DFT results

r²SCAN gives BaPdO3 (P63mc) a VB1–VB2 splitting of 0.00 eV.

r²SCAN gives Mg2Pd3Ag (Cmmm) a shortest Mg–Pd distance of 2.70 Å and a shortest Pd–Ag distance of 2.76 Å.

r²SCAN gives ScMgZn3 (Cmcm) a mean Bader effective charge QB of Sc of 1.50 e, a mean Bader effective charge QB of Mg of 1.47 e and a mean Bader effective charge QB of Zn of -0.99 e.

r²SCAN predicts that V2Ni3Rh3 (Pmmm) has an interband imaginary permittivity ε″ at 0.5 eV of 60, an interband imaginary permittivity ε″ at 0.75 eV of 58, an interband imaginary permittivity ε″ at 1 eV of 66, an interband imaginary permittivity ε″ at 1.25 eV of 68, an interband imaginary permittivity ε″ at 1.5 eV of 69 and an interband imaginary permittivity ε″ at 2 eV of 48.

r²SCAN predicts that KVO2(SeO4)·H2O (P21/c) has a C46 of -6.8 GPa.

r2SCAN shifted to the HSE06 gap+SOC gives GaSI (Pca21) a direct absorption edge (α = 1 μm⁻¹) of 3.01 eV, a theoretical energy difference ΔE (absorption onset minus band gap) of 0.07 eV, a direct absorption edge (α = 10 μm⁻¹) of 3.64 eV, a direct-transition absorption coefficient α(589 nm) of 0.00 per μm and an ideal solar cell efficiency η (thickness L = 0.5 μm, direct absorption) of 4.4 %.

r²SCAN gives ZrTi2Ga4 (I4/mmm) a shear modulus G of 76.0 GPa, an E of 189 GPa, a transverse contraction ratio of 0.25, a D_calc of 6.68 g cm⁻³, a bulk modulus −V(∂P/∂V) of 123 GPa and a universal anisotropy index A^U of 0.41.

r²SCAN gives RaYbAgS3 (C2/m) a 4d-projected electron count per Ag site in the occupied bands of 9.8, a band center ε_4d − EF of occupied Ag states of -3.26 eV, a 5d-projected electron count per Yb site in the occupied bands of 1.9, a 4f-projected electron count per Yb site in the occupied bands of 13.3, a band center ε_4f − EF of occupied Yb states of -1.38 eV and a 3p-projected electron count per S site in the occupied bands of 5.0.

r²SCAN gives Ni2RhIr (Pmm2) a Bader volume averaged over Ni sites of 10.4 Å^3, a Bader volume averaged over Rh sites of 13.6 Å^3 and a Bader volume averaged over Ir sites of 15.3 Å^3.

r²SCAN gives ZnGa5Sn (P4/mmm) a density of states at the Fermi level of 0.36 per eV per atom.

r²SCAN gives Mg4ZnGa5 (P4/mmm) a Bader volume averaged over Mg sites of 6.6 Å^3, a Bader volume averaged over Zn sites of 16.8 Å^3 and a Bader volume averaged over Ga sites of 27.9 Å^3.

r2SCAN+U predicts that Li2InVF6 (P1) has a magnetic ordering (Curie) temperature of 0.18 K, a mean-field transition temperature TMF of 0.29 K, a Weiss constant θ of 0.29 K, a magnon bandwidth of 0.18 meV, a magnon stiffness of 0.21 meV Å² and an exchange stiffness of 0.00 pJ/m.

r²SCAN gives La2Zn4AlGe3 (P-4m2) a 5d-projected electron count per La site in the occupied bands of 2.4, a band center ε_5d − EF of occupied La states of -3.14 eV, a 4f-projected electron count per La site in the occupied bands of 0.2, a band center ε_4f − EF of occupied La states of -1.79 eV, a 3d-projected electron count per Zn site in the occupied bands of 9.9 and a band center ε_3d − EF of occupied Zn states of -8.23 eV.

r2SCAN+rVV10 predicts that C14H22CoN4O12 (P-1) has an E_above_hull of 113 meV/atom, a cohesive energy of 4.74 eV/atom and a D_calc of 1.77 g cm⁻³.

r2SCAN shifted to the HSE06 gap gives Ba3NF3 (P21/m) a theoretical energy difference ΔE (absorption onset minus band gap) of 0.36 eV, a direct absorption edge (α = 10 μm⁻¹) of 3.08 eV, a direct-transition absorption coefficient α(589 nm) of 0.00 per μm and an ideal solar cell efficiency η (thickness L = 0.5 μm, direct absorption) of 8.0 %.

r2SCAN+rVV10 predicts that Y2C (P-3m1) has a Bader volume averaged over Y sites of 23.6 Å^3 and a Bader volume averaged over C sites of 21.2 Å^3.

r²SCAN predicts that CaAu11Al (C2/m) has a reflectance at 450 nm of 52 %, a reflectance at 550 nm of 67 %, a reflectance at 633 nm of 73 % and a reflectance at 650 nm of 73 %.

r²SCAN gives VCrB3 (Cmcm) a C44 of 265 GPa, a C55 of 264 GPa and a C66 of 240 GPa.

r²SCAN predicts that La2RuZnC (P4/mmm) has a reflectance at 450 nm of 49 %, a reflectance at 550 nm of 57 %, a reflectance at 633 nm of 58 % and a reflectance at 650 nm of 59 %.

r²SCAN predicts that BaCa(HPO4)2 (P21/c) has a DOS effective mass md* of the conduction band of 0.51 m_0, a Nc at 300 K of 9.2e+18 cm^-3, an energy of the next conduction band above the lowest one of 0.72 eV, a mh* of 12 m_0, a m*_DOS,h of 8.5 m_0 and an effective DOS Nv (T = 300 K) of 6.2e+20 cm^-3.

r²SCAN predicts that Y2Pt3Ge (R-3m) has a 4p-projected electron count per Ge site in the occupied bands of 2.9 and a band center ε_4p − EF of occupied Ge states of -4.25 eV.

r²SCAN predicts that Pd15In4Bi (P4/mmm) has a Bader volume averaged over Pd sites of 16.5 Å^3, a Bader volume averaged over In sites of 14.6 Å^3 and a Bader volume averaged over Bi sites of 18.3 Å^3.

r²SCAN predicts that NiCoCr4S8 (F-43m) has a DOS effective mass md* of the conduction band of 2.3 m_0, a Nc at 300 K of 8.8e+19 cm^-3, an energy offset of the next same-spin conduction band of 0.00 eV, a spin splitting between the conduction band edges of 0.71 eV, a mh* of 1.0 m_0 and a m*_DOS,h of 1.6 m_0.

r²SCAN predicts that BaRhAs2 (Cmcm) has a Bader volume averaged over Ba sites of 25.1 Å^3, a Bader volume averaged over Rh sites of 19.2 Å^3 and a Bader volume averaged over As sites of 23.6 Å^3.